Within PET-OMat-S (machine-learned potential), magnesite (MgCO3) in R-3c (-1.5% biaxial strain in the (0001) plane) is found to have a strain energy per atom of 4.034 meV/atom and a mean in-plane stress (negative in compression) of -4.397 GPa. Within DFT (PBEsol), GaInPSb in Pmm2, #25 (ε_[100] = +1.5%, uniaxial) (remark: without LO-TO splitting) is found to have a top zone-centre optical mode of 304 1/cm. Within DFT-LDA, GaAl₂Ag₃Se₆ in C2, #5 is found to have a transverse acoustic velocity vT in polycrystalline form of 1.909 km/s and a Debye temperature (elastic) of 223.2 K. Ga₂In₂AsP₂Sb in P2, #3 (biaxially strained by -1% in the (100) plane) was studied in DFT-LDA, where its average volume per atom equals 25 Å³ per atom.